Computed values

A Re substitutional on Si (Re_{Si}) in 4H-SiC in P6₃mc, #186 (4H polytype, charge +1, spin 1, on the quasi-cubic site of Si, about C3v symmetry, nucleus: C with 4 Si at 1.87 to 1.90 Å, 4.75 Å from the atom with the most spin, mean of 6 alike) was studied in r2SCAN on HSE06 geometries (remark: in a test radical the isotropic part was over 25% off the all-electron value), where its isotropic HFCC for ¹³C equals 1.69 MHz and its anisotropic ¹³C HFC A_aniso (A∥ = A_iso + 2A_aniso) equals 0.27 MHz.
Al on C's site next to a vacancy of C in C in Fd-3m (charge -2, spin 1/2, about C2h symmetry, nucleus: C with 4 C at 1.52 to 1.56 Å, 1.52 Å from the atom with the most spin, mean of 4 alike) was studied in DFT-HSE06, where its isotropic HFCC for ¹³C equals -6.02 MHz, its anisotropic ¹³C HFC A_aniso (A∥ = A_iso + 2A_aniso) equals 1.62 MHz, its Voronoi spin population of the atom equals 0.006 electrons, its net s-electron spin within the atom's projector augmented-wave sphere equals -0.001 electrons and its p contribution to the site's PAW-sphere spin magnetisation equals 0.003 electrons.